(0001)-oriented β-Si₃N₄ with surface concentrations of 6.0 × 10¹⁴ NH₂/cm² and 6.0 × 10¹⁴ NH/cm², C atom (in C4H12N2Si; bonded to 3 H and N; one of 3 alike) of the adsorbed product of the step N-SiH(NMe2)2* + H → N-SiH(NMe2)(NMeCH2)* + H2 (earlier: SiH(NMe2)3 binds at N-H and loses NMe2 as HNMe2), θ = 0.67 nm⁻² by PBEsol ΔSCF on r²SCAN+rVV10 geometries (remark: not checked against measurements; the product may have lower forms) => ΔBE(C 1s) vs. C bonded to 3 H and N in SiH(NMe2)3(g) -1.02 eV
uncovered (110) face of molybdenum, C atom (in C14H20HfO; bonded to 3 H and Hf, and to 2 Mo of the surface) of reacted Hf(MeCp)2Me(OMe) (rearranged), θ = 0.65 nm⁻² by RPBE ΔSCF on r²SCAN+rVV10 geometries (remark: not checked against measurements; other products may be lower) => core-level C 1s binding-energy shift (relative to C bonded to 3 H and Hf in gaseous Hf(MeCp)2Me(OMe), after adding the adsorbate-free surface's work function) 0.23 eV